DFT results

With PBEsol on rescaled r2SCAN geometries, we obtain for O trapped at a vacancy of Al in cubic scandium trialuminide (#221) (O uptake from H2O with H2 evolution, at a site bordered by 3 Al and 2 Sc, counting the cost of creating the vacancy by moving one Al to its elemental phase) (remark: not checked against measurements) a solution energy without ZPE correction of 0.87 eV and an energy of dissolution (r2SCAN ZPVE included) of 0.64 eV. With r2SCAN+rVV10//rev-vdW-DF2, we obtain for the reaction MoCpN(CO)2* → MoCp(CO)2* + N* on Mo(110) (remark: this method puts whole depositions too far uphill) a surface reaction energy ΔE, each adsorbate in its own cell of 0.23 eV. Calculations on a vacancy of O in hexagonal La2O3 (P-3m1) (on the O site with 6 La neighbours at a mean 2.73 Å, net spin 0 μB at charge +2 and 1 μB at charge +1, in a metastable form at charge +2) with DD-r2SCAN + one-dimensional multiphonon theory with HSE06 coupling (remark: from an extrapolated curve; other routes probably dominate; depends on where the coupling is taken; such values missed their lab check badly, and real capture can be far faster) yield a direct MPE electron capture cross section at 300 K (initial charge +2) of 4.7e-20 cm². With GGA-PBEsol, we obtain for Zn/Sn co-substituted wurtzite GaN with cation-site fractions of 8.33% Zn and 8.33% Sn (fully relaxed, single Ga40Zn4Sn4N48 SQS, single domain) (remark: the same calculation in r2SCAN+rVV10 missed its lab check) a piezoelectric charge constant d33 of 3.5 pm/V, a piezoelectric charge constant d31 of -1.8 pm/V, a piezoelectric charge constant d15 of -3.8 pm/V and a film piezoelectric modulus d33,f under substrate clamping, along c of 2.53 pm/V. Calculations on the gas-phase dissociative electron attachment e⁻ + NbMe → Nb⁻ + CH3 with r2SCAN-D4//ωB97X-D3(BJ) (remark: not checked against measurements; an atom's spin-orbit lowering may be too small) yield a thermodynamic threshold (T = 0 K) of 1.90 eV. With r2SCAN + SOC + Boltzmann transport with a constant mean free path, we obtain for tetragonal KAu4In2 (#140) (r2SCAN-relaxed structure) (remark: the same calculation in r2SCAN missed its lab check; so anisotropic that a polycrystal's value can lie far from the mean) a normal Hall coefficient at 295 K (low field along a, negative for n-type conduction) of -2.06 ×10⁻¹⁰ m³/C, an ordinary part of the weak-field Hall coefficient at 295 K for H//c (RH < 0 if electron-like) of 3.25 ×10⁻¹⁰ m³/C and a direction-averaged ordinary low-field Hall coefficient RH at 295 K (negative for electrons) of -0.290 ×10⁻¹⁰ m³/C. Calculations on Ca,Mo-codoped polar orthorhombic ZrO2 (Pca2₁) with 3.12% Ca and 3.12% Mo on the cation sites (fully relaxed, single Zr30CaMoO64 SQS) with r2SCAN+rVV10 yield an ECN(Ca) of 6.8, a mean bond length around Ca of 2.302 Å, an ECN(Zr) of 6.7, a mean bond length around Zr of 2.143 Å, an ECN(Mo) of 5.9 and a mean bond length around Mo of 1.956 Å. Calculations on a B_i center in 4H-silicon carbide (minimum-energy geometry along the jump path) with GGA-PBEsol (remark: not checked against measurements) yield a lowest principal value of the elastic dipole tensor for q = +1, EF = E_VBM (positive = expansive) of 1.1 eV, an elastic dipole tensor, middle principal component, q = +1, EF at VBM, positive if the defect expands the lattice of 1.1 eV and a largest principal value of the elastic dipole tensor in charge state +1 with the Fermi level at the VBM (positive for lattice expansion) of 9.2 eV. Calculations on the reaction Si-O + H2 → Si-H + H-O of one molecule with one Si-O bond in non-crystalline HfSiO4 (minimum over the sampled bonds of this type) with rev-vdW-DF2 on r2SCAN+rVV10 geometries (remark: barely checked against measurements; a learned potential made the glass; probably about 0.2 eV too low, to judge by coupled cluster on molecules; the search is unsure in glasses with a metal; the attacked bond doesn't fully break) yield a saddle-point energy (isolated molecule + pristine glass taken as zero) of 1.44 eV. With r2SCAN-D4//ωB97X-D3(BJ), we obtain for the gas-phase ion-pair formation e⁻ + BMe2(NH3) → BMe2⁻ + NH3⁺ + e⁻ (remark: not checked against measurements) a thermodynamic threshold (T = 0 K) of 10.93 eV. Calculations on the reaction Si3H8(g) → Si2H5* + SiH3* (dissociative adsorption) at the two atoms of one dimer (bare Ge and bare Ge) on otherwise H-terminated Si(001)-(2×1) (2.36 nm² slab cell) with transition-state theory on rev-vdW-DF2//r2SCAN+rVV10 (remark: r2SCAN+rVV10 missed its lab check on barriers) yield a log rate (base 10, s⁻¹ per free site) with the gas at 1 Torr as the initial state, at 400 °C of 0.5, a log rate (base 10, s⁻¹ per free site) with the gas at 1 Torr as the initial state, at 600 °C of 0.5, a log rate (base 10, s⁻¹ per free site) with the gas at 1 Torr as the initial state, at 800 °C of 0.5, a log rate (base 10, s⁻¹ per free site) with the gas at 1 Torr as the initial state, at 1000 °C of 0.6, a log10 k (s⁻¹) for barrier crossing from the adsorbed state, 400 °C of 8.1 and a log10 k (s⁻¹) for barrier crossing from the adsorbed state, 600 °C of 8.9. With transition-state theory on optB88-vdW//r2SCAN+rVV10, we obtain for the reaction Ru(C6H6)(chd) → Ru(C6H6)* + chd (Ru(C6H6)(chd) = (benzene)(1,3-cyclohexadiene)ruthenium) at a full inhibitor layer of acetic acid (bound by AcOH + OH* → C2H3O2* + H2O; 3.4 per nm²), less one molecule per cell, on amorphous SiO2 with 4.1 OH per nm² (1.45 nm² cell, gas at 10 Pa) (remark: not checked against measurements; from a constrained structure, not a true saddle; one patch of a glass that a learned potential made; the constraint may raise the top; the slab has a lower form; the true top may be higher; with estimated vibrations) a log10[k(250 °C)/s⁻¹] for the adsorbed precursor state reacting of -13.8.